Simulation summary

| crystal | space group | system | theory | remark | result |
|---|---|---|---|---|---|
| Fe7Co | P4/mmm | (001) surface, ending in 2 Fe over 2 Fe and FeCo | r2SCAN | - | WF 3.71 eV |
| (001) SrAu$_2$P$_4$ surface | #70 | terminated by a half-occupied layer of Sr, with AuP$_2$ beneath, from the bulk band edges | r2SCAN | - | ionisation energy 2.68 eV |
| Bi$_2$PdZrO$_6$ | #5 | oxygen self-interstitial, in the growth that favours it most | r²SCAN with HSE06 band edges | further charges may be stable | energy of defect formation with the Fermi level at the gap centre 0.69 eV |
| Ba$_2$YHO$_3$ | #129 | oxygen monovacancy, site 2c at 0.25 0.25 0.92 | DD-RSH-CAM | - | charge-state transition level (+1/+2) referenced to the VBM 3.62 eV; charge-state transition level (+1/+2) under the CBM 2.18 eV; charge-state transition level (0/+1) referenced to the VBM 4.32 eV; charge-state transition level (0/+1) under the CBM 1.49 eV; charge-state transition level (-1/0) referenced to the VBM 5.30 eV; charge-state transition level (-1/0) under the CBM 0.50 eV |